DFT results

## CaMgAgY in F-43m, +2.4% uniaxial strain along [110]
MS2 results
density of states within about 0.2 eV of the Fermi level: 0.783 states/eV per atom
mean Fermi velocity: 4.228 10⁵ m/s

## PdAu2Sn4 in R-3m, uniaxially strained by +3% along [0001]
HSE06 results
volume: 23 Å³/atom

## Ga2AlBSb4 in P-42m
SCAN+rVV10 results
volume: 26 Å³/atom

## Ca4Mg2SbAsBi2 in Cm
evGW0@r2SCAN results
calculated band gap: 1.3 eV

## Cd4HgSSe4 in R3m, (0001) biaxial strain, ε = +0.8%
SOGGA results
remark: doubtful: the gap is so narrow that the bands may be crossed or inverted
calculated smallest direct gap: 0.071 eV

## Cs3Li3As2 in R-3m
r2SCAN results
volume: 34 Å³/atom

## Pd5Ga in P-62m
mBEEF results
remark: doubtful
density of states within about 0.2 eV of the Fermi level: 0.800 states/eV per atom

## AgMg2InO4 in I-42m
PBEsol results
lowest optical phonon at the zone centre (negative if imaginary): 63.44 cm⁻¹